crystal	symmetry	system	method	remark	result
wurtzite ZnO	P63mc	Cu on Zn's site next to a vacancy of O, net spin 0 μB at charge +1 and 1 μB at charge 0	HISS	a lower electronic state was found; one charge is never the lowest (negative U); one vibration describes it poorly; such values missed their lab check	Huang–Rhys factor in charge state +1, starting from the geometry of charge state 0 190; energy of the effective phonon mode at charge +1, 1D configuration coordinate for the +1/0 transition 15 meV; energy of the effective phonon mode at charge 0, 1D configuration coordinate for the +1/0 transition 20 meV
gallium phosphide	-	gallium self-interstitial (Ga_{i}), M_tot = 0 μ_B at q = +1, M_tot = 1 μ_B at q = 0	r²SCAN	one charge is never the lowest (negative U); one vibration describes it poorly; from an extrapolated curve; such values missed their lab check	Huang–Rhys factor in charge state 0, starting from the geometry of charge state +1 51
gallium arsenide	-	pair made of oxygen at the arsenic position and a vacant arsenic site (O_{As}–Va_{As}), M_tot = 1 μ_B at q = +1, M_tot = 0 μ_B at q = 0, metastable state at q = +1	r²SCAN	one charge is never the lowest (negative U); one vibration describes it poorly; from an extrapolated curve; such values missed their lab check	Huang–Rhys factor in charge state +1, starting from the geometry of charge state 0 39
monoclinic zirconia	-	carbon at the oxygen position (C_{O}), on O bonded to 3 Zr at 2.09 Å on average, magnetization 1 μB per cell at charge +3 and 2 μB per cell at charge +2	r²SCAN	it has rearranged away from the named sites; one charge is never the lowest (negative U); the spin is unsure; one vibration describes it poorly; from an extrapolated curve; such values missed their lab check	Huang–Rhys factor in charge state +2, starting from the geometry of charge state +3 92
alpha-alumina	-	interstitial nickel atom (Ni_{i}), M_tot = 1 μ_B at q = -1, M_tot = 0 μ_B at q = -2	r²SCAN	one charge is never the lowest (negative U); one vibration describes it poorly; such values missed their lab check	Huang–Rhys factor in charge state -1, starting from the geometry of charge state -2 48; energy of the effective phonon mode at charge -1, 1D configuration coordinate for the -1/-2 transition 32 meV; energy of the effective phonon mode at charge -2, 1D configuration coordinate for the -1/-2 transition 52 meV; luminescence band width at 0 K for capture of a hole by the defect with charge -2 0.61 eV
zinc selenide	-	vacant selenium site (Va_{Se}), M_tot = 0 μ_B at q = +2, M_tot = 1 μ_B at q = +1	DD-r2SCAN	one charge is never the lowest (negative U); one vibration describes it poorly; from an extrapolated curve; such values missed their lab check	Huang–Rhys factor in charge state +1, starting from the geometry of charge state +2 69
magnesium oxide	-	boron at the magnesium position (B_{Mg}), M_tot = 1 μ_B at q = 0, M_tot = 0 μ_B at q = -1	DD-r2SCAN	a lower electronic state was found; one vibration describes it poorly; such values missed their lab check	Huang–Rhys factor in charge state 0, starting from the geometry of charge state -1 39; energy of the effective phonon mode at charge 0, 1D configuration coordinate for the 0/-1 transition 78 meV; Huang–Rhys factor in charge state -1, starting from the geometry of charge state 0 38; energy of the effective phonon mode at charge -1, 1D configuration coordinate for the 0/-1 transition 50 meV; luminescence band width at 0 K for capture of a hole by the defect with charge -1 0.57 eV